First-principles data

crystal; space group; case; theory; remark; ionization potential [eV]
cobaltic chloride; No. 148; two-dimensional (2D) nanosheet, 1L; hybrid DFT (HSE06); -; 8.30
BaGaSbF; P4/nmm; (100) surface, 9.6 Å film; DFT-PBEsol; -; 3.51
ordered PbS0.2Te0.8; No. 12; (010) face, t_film = 4.5 Å; HSEsol+SOC; -; 4.89
ScBr3; -; sheet; DFT-PBEsol; -; 7.21
ordered Cd0.2Hg0.8S0.2Se0.8; No. 119; (100) face, t_film = 4.3 Å; HISS; -; 6.21
ordered Mg0.5Cd0.5S0.5Se0.5; No. 123; (110) face, t_film = 8.2 Å; DFT (r2SCAN); -; 5.00
Sn4GeSe10; C2/m; sheet, 1 layer; rVV10; -; 6.03
Bi2Se2Te; -; two-dimensional (2D) nanosheet; r²SCAN+D4; doubtful; 5.65
tetragonal yttrium oxide chloride; No. 129; (100) face, t_film = 9.7 Å; LAK; -; 6.25
ordered Mg0.4Cd0.6S; No. 44; (010) face, t_film = 10.2 Å; DFT-PBEsol; -; 5.88
ordered SnS1.5Se0.5; No. 2; two-dimensional (2D) nanosheet, 1L; DFT (LDA); -; 6.69
GaAl2P2Sb; No. 119; (100) face, t_film = 10.0 Å; DFT (LDA); -; 4.99